Computed values

Q: What does r²SCAN+U give for CuMg(SeO4)2 (P21/c)?
A: The magnetic moment per atom is 0.00 μB/atom.

Task: estimate the r2SCAN meta-GGA result for tetragonal TiNbMn (I4mm).
Answer: minimum Nb–Mn interatomic distance 2.60 Å and minimum Ti–Mn interatomic distance 2.60 Å

Task: estimate the r2SCAN meta-GGA result for hexagonal Hf4AlC2N (P63/mmc).
Answer: mean Bader basin volume V_Bader of Hf 12.6 Å3, mean Bader basin volume V_Bader of Al 23.6 Å3, mean Bader basin volume V_Bader of C 13.6 Å3 and mean Bader basin volume V_Bader of N 12.7 Å3

Q: What does r2SCAN meta-GGA give for V2Mn4Ga3 (P-3m1)?
A: The per-atom electron population of the occupied V(3d) states is 3.9, the vanadium 3d band centre (filled states only, Fermi level at zero) is -1.96 eV, the per-atom electron population of the occupied Mn(3d) states is 5.7, the manganese 3d band centre (filled states only, Fermi level at zero) is -2.83 eV, the per-atom electron population of the occupied Ga(4s) states is 1.2 and the gallium 4s band centre (filled states only, Fermi level at zero) is -7.50 eV.

Task: estimate the r²SCAN+rVV10 result for trigonal RbCaScBr6 (P-31c).
Answer: enthalpy of formation -2.08 eV per atom

Q: What does r2SCAN meta-GGA give for triclinic Tl2MnScO6 (P1)?
A: The per-atom electron population of the occupied Tl(6s) states is 0.8, the thallium 6s band centre (filled states only, valence band top at zero) is -6.48 eV, the per-atom electron population of the occupied Tl(6p) states is 0.7, the thallium 6p band centre (filled states only, valence band top at zero) is -4.19 eV, the per-atom electron population of the occupied Mn(3d) states is 4.9 and the manganese 3d band centre (filled states only, valence band top at zero) is -3.13 eV.

Task: estimate the r2SCAN meta-GGA result for tetragonal MoPt2Ag (P4/mmm).
Answer: lightness (L*) 82, color coordinate a* -1, b* (CIELAB color) -2 and CIE 1976 a,b chroma 2

Q: What does r²SCAN+U give for Ac3CoO6 (Cmc21)?
A: The site-resolved magnetic moment (Co) is 2.79 μB.

Q: What does r²SCAN+U+rVV10 give for monoclinic Tl2VBr2Cl4 (C2/m)?
A: The VB1–VB2 splitting in the spin channel of the VBM is 0.03 eV.

Task: estimate the r2SCAN meta-GGA result for TlBa2LaCu2O7 (Pmm2).
Answer: dE_g/dP 0.9 meV/GPa, theoretical dE_g/d ln V -0.09 eV, theoretical change in the smallest direct energy gap per unit volumetric strain -2.12 eV, fractional change in magnetic moment per fractional change in volume 0.12 and bulk modulus under hydrostatic loading 108 GPa

Task: estimate the r2SCAN meta-GGA result for the 237Np Mössbauer spectrum of monoclinic K3PaNp2O9 (C2).
Answer: chemical isomer shift of neptunium with respect to NpAl2 -36 mm/s

Q: What does r2SCAN meta-GGA give for orthorhombic Ti3VGa2 (Cmmm)?
A: The mean Bader basin volume V_Bader of Ti is 12.2 Å3, the mean Bader basin volume V_Bader of V is 15.5 Å3 and the mean Bader basin volume V_Bader of Ga is 20.8 Å3.